Computed values

RbUReO$_{6}$ (space group #44); r2SCAN+U; enthalpy of formation -2.55 eV atom⁻¹
BaIn2TiF8 (space group P2/m); r2SCAN+U; enthalpy of formation -3.13 eV atom⁻¹
SrRhSb (space group #62); r2SCAN; enthalpy of formation -0.82 eV atom⁻¹
La4Co3RuO12 (space group P-1); r2SCAN+U; enthalpy of formation -2.60 eV atom⁻¹
Remeika phase Sr$_{3}$Rh$_{4}$Sn$_{13}$; r2SCAN; enthalpy of formation -0.51 eV atom⁻¹
Nd$_{2}$Ru$_{3}$Ge$_{5}$ (space group #72); r2SCAN; enthalpy of formation -0.68 eV atom⁻¹
AcCoSeO$_{6}$ (space group #149); r2SCAN+U; enthalpy of formation -1.85 eV atom⁻¹
ZrCoIr (space group #74); r2SCAN; enthalpy of formation -0.59 eV atom⁻¹
CaRuF$_{6}$ (space group #148); r2SCAN; enthalpy of formation -2.84 eV atom⁻¹
TlPO$_{3}$ (thallium metaphosphate) (space group #114); r2SCAN; enthalpy of formation -1.99 eV atom⁻¹
Hf$_{2}$Cu$_{3}$Ga$_{4}$ (space group #64); r2SCAN; enthalpy of formation -0.36 eV atom⁻¹
C$_{5}$H$_{8}$N$_{2}$O (space group #2); r2SCAN+rVV10; enthalpy of formation -0.23 eV atom⁻¹
Ag2Cu(SeO3)2 (space group C2/m); r2SCAN+U+rVV10; enthalpy of formation -0.67 eV atom⁻¹
Ba$_{8}$Sb$_{3}$PI$_{4}$ (space group #166); r2SCAN+rVV10; enthalpy of formation -1.67 eV atom⁻¹
DyFeTeO$_{6}$ (space group #163); r2SCAN+U; enthalpy of formation -2.21 eV atom⁻¹
Na$_{4}$Mg(SCN)$_{6}$ (space group #163); r2SCAN; enthalpy of formation -0.41 eV atom⁻¹
Ca2MgAu2 (space group P4/mbm); r2SCAN; enthalpy of formation -0.71 eV atom⁻¹
Sc$_{3}$Pd$_{2}$Ga$_{3}$ (space group #189); r2SCAN; enthalpy of formation -0.76 eV atom⁻¹
ZnInF$_{3}$ (space group #63); r2SCAN+rVV10; enthalpy of formation -2.27 eV atom⁻¹
Hf$_{2}$AuGa$_{2}$ (space group #127); r2SCAN; enthalpy of formation -0.58 eV atom⁻¹
Mg2MoPt9 (space group P4/mmm); r2SCAN; enthalpy of formation -0.54 eV atom⁻¹
Ag$_{7}$PaSe$_{6}$ (space group #146); r2SCAN; enthalpy of formation -0.49 eV atom⁻¹
Ti$_{3}$ZnAl$_{2}$ (space group #123); r2SCAN; enthalpy of formation -0.39 eV atom⁻¹
RbCrP$_{2}$O$_{7}$ (space group #14); r2SCAN+U; enthalpy of formation -2.56 eV atom⁻¹
CrTlNaO4 (space group No. 11); r2SCAN; enthalpy of formation -1.77 eV atom⁻¹
Pd$_{8}$SbSe$_{2}$ (space group #12); r2SCAN; enthalpy of formation -0.26 eV atom⁻¹
Ni13Pd2 (space group P-1); r2SCAN; enthalpy of formation 0.10 eV atom⁻¹
Na$_{3}$Er$_{3}$ThTe$_{8}$ (space group #166); r2SCAN+rVV10; enthalpy of formation -1.51 eV atom⁻¹
CaPt$_{4}$P$_{2}$ (space group #136); r2SCAN; enthalpy of formation -0.76 eV atom⁻¹
Cs$_{2}$LiLuBi$_{2}$ (space group #72); r2SCAN+rVV10; enthalpy of formation -0.75 eV atom⁻¹
Ca$_{2}$Au$_{2}$Zn$_{3}$ (space group #12); r2SCAN; enthalpy of formation -0.54 eV atom⁻¹
Fr$_{2}$GeTe$_{3}$O$_{12}$ (space group #166); r2SCAN; enthalpy of formation -1.40 eV atom⁻¹